1. anatase (titania), (1 1 0)-oriented surface, 4.0 Å thick film: r2SCAN+rVV10 electron affinity χ 3.99 eV; vs experimental value: TiO2 (anatase, I41/amd): electron affinity 3.9 eV
2. TaNb4VN6 (No. 174): MACE-MPA-0 (machine-learned potential) E_f -0.92 eV per atom
3. Sr2Sc2CAs2 (No. 187), phosphorus on the carbon site, 1/4 substitution: SevenNet-l3i5 (machine-learned potential) substitutional energy -2.78 eV
4. WRuO4 (No. 113): PET-OMat-S (machine-learned potential) mean atomic volume 11.3 Å3/atom
5. ScIn2AlO6 (No. 187), nitrogen on the oxygen site (next to 3 Al), 1/18 substitution: HSE03 calculated widest DOS gap near the Fermi level EF 3.078 eV, calculated energy gap between occupied and unoccupied states 3.078 eV, net spin magnetization integrated over the cell 1 Bohr magnetons, maximum atom-resolved spin moment 0.648 Bohr magnetons
6. Na6ZnSn2 (No. 12), antimony on the tin site, Sb doping level: 12.5%: r2SCAN a-axis lattice constant 9.991 angstrom, length of lattice vector b 5.441 angstrom, unit cell dimension c 9.321 angstrom, average nearest-neighbor distance at the doped site 2.587 angstrom, relative variation of the volume per atom -0.480 %
7. SnSSe (No. 8): r2SCAN+rVV10 effective mass of electrons 0.37 m0
8. LaCrGe3 (No. 194), manganese on the chromium site, Mn doping level: 25%: RPBE electronic density of states near the Fermi level (within about 0.4 eV) 0.486 states/eV per atom, spin polarisation near the Fermi level 8.15 %, net spin magnetization integrated over the cell 7.357 Bohr magnetons, maximum atom-resolved spin moment 2.738 Bohr magnetons
9. SrMgO2 (No. 62), (0 0 1)-oriented surface, 5.4 Å thick film: PBEsol surface energy γ 1.15 J/m²
10. TiInO3 (No. 161): RPBE electronic density of states near the Fermi level (within about 0.4 eV) 0.473 states/eV per atom, spin polarisation near the Fermi level 60.86 %, maximum atom-resolved spin moment 0.591 Bohr magnetons
11. MoWO6 (No. 99), neutral antisite tungsten on the molybdenum sublattice, 32-atom simulation cell, with respect to the elemental phases: SCAN (remark: doubtful: it includes the strain energy of another functional's geometry) defect formation energy -0.60 eV
12. Li7ZnSi4 (No. 166), two solute atoms far from each other: PBEsol shortest Zn–Zn distance 5.260 angstrom
13. Ga2NP (No. 156), (11-20)-oriented surface, 7.1 Å thick film: PBEsol (remark: doubtful: it includes the strain energy of another functional's geometry) surface energy γ 0.47 J/m²
14. zirconium dioxide (No. 29), (1 0 0)-oriented surface, 10.5 Å thick film: LDA electron affinity χ 4.18 eV; vs experimental value: ZrO2 (phase not stated): electron affinity 2.5 eV
15. Cd3Hg3S2Se4 (No. 156), antimony on the selenium site (site 2 of 4), Sb doping level: 25%: TPSS (remark: doubtful) net spin magnetization integrated over the cell 0.111 Bohr magnetons, maximum atom-resolved spin moment 0.035 Bohr magnetons
16. In2Ga3PAs4 (No. 8), tin on the gallium site (site 2 of 3), 1/9 substitution: LDA (remark: doubtful: it includes the strain energy of another functional's geometry) substitutional energy 0.95 eV